Computed values

Calculations on the reaction Ir(C2H4)2(acac)* → Ir(C2H4)(acac)* + C2H4* on Ir(111) precovered with 5.6 NH per nm² (1.61 nm² cell, acac: acetylacetonate) with harmonic transition-state theory on RPBE//rev-vdW-DF2 (remark: the layer has a lower arrangement that the search missed; the layer rearranges into a higher form than its reference, and a lower one may exist; the search may have missed a lower arrangement of the layer; may be too fast, as any rise to the separated fragments isn't counted; the reactant is unbound in this method, so this means little) yield a 200 °C forward rate constant, log10(k/s⁻¹) of 6.8, a 300 °C forward rate constant, log10(k/s⁻¹) of 8.2 and a 400 °C forward rate constant, log10(k/s⁻¹) of 9.2.